crystal, case, method, remark, total electron-impact ionization cross section at 50 eV [Å²], total electron-impact ionization cross section at 70 eV [Å²], total electron-impact ionization cross section at 100 eV [Å²], total electron-impact ionization cross section at 200 eV [Å²], total electron-impact ionization cross section at 500 eV [Å²], total electron-impact ionization cross section at 1000 eV [Å²]
gaseous Sn(Me-amd)2, "name: bis(N,N'-dimethylacetamidinato)tin", binary-encounter-Bethe (BEB) theory on Hartree-Fock orbitals with an ωB97M-V threshold, not checked against measurements, 31.0, 32.8, 31.8, 25.2, 14.7, 8.91